Computed values

crystal  symmetry  case  theory  density of states within about 0.4 eV of the Fermi level [states/eV per atom]
La2Pt2Pd4B  I4/mmm  nickel-for-platinum substitution, 1 in 8  r2SCAN  0.336